First-principles data

Calculations on hexagonal Mo2SeTe3 (P-6m2) (under biaxial strain of +1% in the (0001) plane) with PBE0@PBE yield a computed direct band gap of 1.569 eV.
When unstrained Sb2Te3 (trigonal, R-3m) is measured, the hole mass is 0.34 m_e (density-of-states). Calculations on orthorhombic diantimony tritelluride (Sb2Te3) (Pnma) (under biaxial strain of +2% in the (100) plane) with LDA (remark: doubtful) yield a hole eff. mass (directional harmonic avg.) of 0.267 mₑ.